Calculations on TiTaRe4 (F-43m) with DFT (r2SCAN) yield an average DOS within approximately ±0.2 eV of the Fermi level of 1.201 states/eV per atom.